| compound | symmetry | experimental value | method | result |
|---|---|---|---|---|
| Cd<sub>3</sub>HgS<sub>3</sub>Se | Amm2, no. 38 | - | HSE06 | formation energy -0.64 eV atom⁻¹ |
| La<sub>2</sub>Te<sub>3</sub> | R-3c, no. 167 | La2Te3 (Th3P4 type, I-43d): Debye temperature 190 K (calorimetric, from lattice specific heat at 70 K) | PBEsol | Debye temperature Θ<sub>D</sub> from the average sound velocity 113.5 K |